{"compound": "RbTiBr3", "space_group": "P-1", "method": "r2SCAN+U+rVV10 and HSE06", "highest infrared-active longitudinal optical mode frequency [cm⁻¹]": 257}
{"compound": "C10H8MnO6", "space_group": "C2/c", "method": "r2SCAN+rVV10 and HSE06", "highest infrared-active longitudinal optical mode frequency [cm⁻¹]": 3208}
{"compound": "Ca2AgBiS4", "space_group": "Fmm2", "method": "r2SCAN meta-GGA", "highest infrared-active longitudinal optical mode frequency [cm⁻¹]": 302}
{"compound": "PtSiSb", "space_group": "Pbca", "method": "r2SCAN meta-GGA", "highest infrared-active longitudinal optical mode frequency [cm⁻¹]": 395}
{"compound": "TaAsO4", "space_group": "P-1", "method": "r2SCAN meta-GGA", "highest infrared-active longitudinal optical mode frequency [cm⁻¹]": 944}
{"compound": "CrBr2", "space_group": "C2/m", "method": "r2SCAN+U+rVV10 and HSE06", "highest infrared-active longitudinal optical mode frequency [cm⁻¹]": 292}
{"compound": "K2MnSe2", "space_group": "Ibam", "method": "r2SCAN+rVV10 and HSE06", "highest infrared-active longitudinal optical mode frequency [cm⁻¹]": 244}
{"compound": "Ba(OH)2·H2O", "space_group": "Pmc21", "method": "r2SCAN and r2SCAN+rVV10", "highest infrared-active longitudinal optical mode frequency [cm⁻¹]": 3761}
{"compound": "K2ReF6", "space_group": "P-3m1", "method": "r2SCAN and HSE06", "highest infrared-active longitudinal optical mode frequency [cm⁻¹]": 602}
{"compound": "MgInTiS4", "space_group": "Imma", "method": "r2SCAN+U and HSE06", "highest infrared-active longitudinal optical mode frequency [cm⁻¹]": 406}
{"compound": "ordered Cd0.75Zn0.25Te", "space_group": "I-42m", "method": "r2SCAN and r2SCAN+rVV10", "highest infrared-active longitudinal optical mode frequency [cm⁻¹]": 187}
{"compound": "LaCrO4", "space_group": "P21/c", "method": "r2SCAN+U and HSE06", "highest infrared-active longitudinal optical mode frequency [cm⁻¹]": 940}
{"compound": "BaFe2F8", "space_group": "C2", "method": "r2SCAN+U and HSE06", "highest infrared-active longitudinal optical mode frequency [cm⁻¹]": 612}
{"compound": "chalcopyrite BeSnAs2", "space_group": "I-42d", "method": "r2SCAN meta-GGA", "highest infrared-active longitudinal optical mode frequency [cm⁻¹]": 526}
{"compound": "Cs2Mg(SCN)4·2H2O", "space_group": "C2/c", "method": "r2SCAN and r2SCAN+rVV10", "highest infrared-active longitudinal optical mode frequency [cm⁻¹]": 3741}
{"compound": "BaTi2O5", "space_group": "Pnma", "method": "r2SCAN meta-GGA", "highest infrared-active longitudinal optical mode frequency [cm⁻¹]": 912}